Calculations on a surface Zn atom (bonded to 3 O, and to Cl of the adsorbate; 1.4 Å below the adsorbate-free surface's top heavy atom; one of 2 alike) beside reacted HCl (split into Cl (on Zn) and H (on O)) on ZnO(0001) (wurtzite, hydroxylated, 5.6 bridging OH/nm²) (θ = 0.92 nm⁻²) with PBEsol ΔSCF on r2SCAN+rVV10 geometries (remark: its lab check passed, but had no case like this; the slab has an unscreened polarization field; the slab's own field lowers the top's lines by roughly 0.2 eV against the substrate's; other products may be lower) yield a Zn 2p3/2 binding energy shift relative to the substrate peak of 0.45 eV.